First-principles data

[ωB97M-V//ωB97X-D3(BJ)] the gas-phase dissociative ionization e⁻ + CF3OCHF2 → CF3O + CHF2⁺ + 2 e⁻, parent molecule: difluoromethyl trifluoromethyl ether: thermodynamic threshold energy at 0 K = 13.10 eV